DFT results

## surface reaction CH2CHCH(CH2)O_ads → CH2CHCHCH2_ads + O_ads on single-crystal Ir(100)
harmonic transition-state theory on rev-vdW-DF2 results
remark: this method missed its lab check on barriers
200 °C forward rate constant, log10(k/s⁻¹): 7.1
300 °C forward rate constant, log10(k/s⁻¹): 8.3
400 °C forward rate constant, log10(k/s⁻¹): 9.1
log10 of the reverse rate constant in s⁻¹ at 300 °C, per site at unit coverages: 1.8

## the reaction (CH3)2NNH2* → CH3N(CH2)NH2* + H* on Mo(110) precovered with 2.3 (EtCp) per nm², 1.75 nm² cell
harmonic transition-state theory on RPBE//rev-vdW-DF2 results
remark: may be too fast, as any rise to the separated fragments isn't counted; the reactant is unbound in this method, so this means little
200 °C forward rate constant, log10(k/s⁻¹): -3.8
300 °C forward rate constant, log10(k/s⁻¹): -1.0
400 °C forward rate constant, log10(k/s⁻¹): 0.9